* α-cristobalite SiO2(101) with 4.9 single silanols per nm², band of the O-H stretch of weakly hydrogen-bonded OH bonded to Si (2 modes per cell) at the reacting site after the step O-H* + SiMe3(NMe2) → O-SiMe3* + HNMe2, 1.6 nm² cell: rev-vdW-DF2 (remark: such values missed their lab check in r2SCAN+rVV10; the product may have lower forms) harmonic band position averaged over modes with intensities as weights 3640 cm-1
* clean Pd(111), surface Pd atom (bonded to 9 Pd, and to C of the adsorbate; 0.2 Å above the adsorbate-free surface's top heavy atom) beside intact adsorbed Mo(CO)6, coverage 0.95 per nm²: RPBE ΔSCF on r²SCAN+rVV10 geometries (remark: its lab check passed, but had no case like this; at best metastable, as a reacted form is lower) Pd 3d5/2 binding energy (referenced to the Fermi level, calibrated to one measured line) 335.44 eV, Pd 3d5/2 binding energy shift relative to the substrate peak 0.35 eV
* atomic I adsorbed on Si-terminated tetragonal WSi2(112) precovered with 14.5 Si per nm², 1.24 nm² cell: optB88-vdW//rev-vdW-DF2 (remark: the same calculation in rev-vdW-DF2 missed its lab check on clean surfaces; the search may have missed a lower arrangement of the layer) adsorption energy, with more negative values meaning stronger binding -2.80 eV, coverage-induced change in adsorption energy from the clean surface (positive if weaker) -0.04 eV
* clean Ru(0001), band of the antisymmetric deformation of CH3 bonded to Al (2 modes per cell) at the reacting site before the step AlMe2* → AlMe* + Me* (earlier: AlMe3 monomer dissociates at its bond to Me), 1.0 nm² cell: r²SCAN+rVV10 (remark: not checked against measurements; one Me had left the Al atom beforehand, which the equation doesn't show; other bonds also changed, which the equation doesn't show) IR intensity per cell with the field normal to the surface 0.0 km/mol
* zircon (ZrSiO4), La_Zr-H_i associate, charge -1, spin 1/2, about C1 symmetry, nucleus: Zr with 8 O at 2.15 to 2.36 Å, with the most spin: DD-PBE0 on HSE06 geometries (remark: hardly checked against measurements for such a metal; this charge is never the stable one; the orbital term is left out, and may be large; the isotropic part lacks core polarization) axial hyperfine parameter b of ⁹¹Zr (defined by A∥ = a + 2b) 26.4 MHz
* Sn on the Si site near the interface of SiO2 on Si3N4, 1.2 Å into the amorphous SiO2 from interface 2, at a site bonded to 1 N + 3 O: DFT-HSE06 (remark: one site in one model; this method missed its lab check; includes rebonding) E − EV of amorphous Si3N4 for the vertical -1 → -2 transition 4.35 eV, E_rel (q: -1 → -2, after the vertical transition) 1.52 eV, E − EV of amorphous Si3N4 for the vertical -2 → -1 transition 1.11 eV, E_rel (q: -2 → -1, after the vertical transition) 1.72 eV, total mass-weighted displacement, -1/-2 5.5 amu^½ Å
* amorphous InZnO_x (In/Zn = 1/2), 15 O atoms (those within 4 Å of the defect) at an O vacancy holding two H (charge 0; as two H on metals; the missing O was bonded to 2 In and 2 Zn; nearest metals Zn at 1.9 Å, In at 2.4 Å, Zn at 2.6 Å, In at 2.8 Å and Zn at 3.0 Å): DFT-r2SCAN (remark: not checked against measurements; a learned potential made the glass) site-averaged initial-state O 1s CLBE shift relative to the same sites without the defect 0.00 eV
* reaction chd* → cyclo[CH2CHCHCHCHCH]* + H* on Mo(110) precovered with 2.3 (EtCp) per nm², 1.75 nm² cell, chd: 1,3-cyclohexadiene: RPBE//rev-vdW-DF2 (remark: the reactant is unbound in this method, so this means little) Ea from the adsorbed reactant 0.24 eV
* cubic SrTiO3 (Pm-3m) with Zr on 6.25% of the Ti sites (1.0×10²¹ cm⁻³), periodic array of neutral dopants, at the undoped r2SCAN lattice, no spin-orbit coupling: HSE06 on r²SCAN geometries (remark: not checked against measurements; forms that distort the whole host were lower) conduction band velocity normalized to the undoped band's at the level one electron per dopant would reach (corrected for the dopant array's band folding) 1, unfolded conduction-band spectral weight at the Fermi level expected for one electron per dopant 84 %, Zr-projected weight of the conduction band at the EF expected for one electron per dopant 1.7 %, projected weight of the undoped conduction band on the atom to be replaced, at the level one electron per dopant would reach 6.1 %
* the aqueous cleavage of the Si-N bond of Si(NH2)3-N(SiH3)2 (a cluster model of silicon nitride) by water (helped by H3PO4), 3 further explicit waters, etchant at 1 mol/L, associative path: LC-ωPBE-D3(BJ)/SMD//B3LYP-D4 (remark: this method missed its lab check; probably overstates the barrier, as another protonated group would leave first; another of the molecules may react from a side branch more easily; ωB97M-V's Si-N barriers are far below those from measured etch rates) Gibbs free energy barrier at 25 °C (largest rise from the reactants or any preceding minimum) 63.0 kJ/mol, log10(k_Eyring/s⁻¹) per bond at 25 °C with 1 mol/L etchant 1.8
* a Si dangling bond (backed by two C and one N) with added S near the interface of nitrided SiO2 on 4H-SiC(11-20), 0.7 Å into the 4H-SiC from interface 2: DFT-HSE06 (remark: one site in one model) total spin magnetization in charge state +1 2 Bohr magnetons, distance from the S atom to its nearest bonded neighbor, Si, in the +1 charge state 2.185 Å, IAO-based partial atomic charge on S at total charge +1 0.26 e, largest atomic Hirshfeld spin population, on S, charge state +1 1.37 Bohr magnetons
* a-In–Ga–Zn–O with cation ratio In:Ga:Zn = 3:2:1, Zn atom (bonded to 4 O; 3.52 Å from the defect) at interstitial H (charge -1; as H on metal; nearest metals In at 1.8 Å, Zn at 2.1 Å, Ga at 2.7 Å, Zn at 3.1 Å and Ga at 3.5 Å): HSE06 on r²SCAN geometries (remark: such values missed their lab check; a learned potential made the glass; usually not the lowest form at this charge) ⁶⁷Zn quadrupolar coupling constant C_Q 23.9 MHz